compound; symmetry; method; mean spins with what they induce (Cr) [μB]
Na4CrO4; No. 2; r2SCAN+U; 2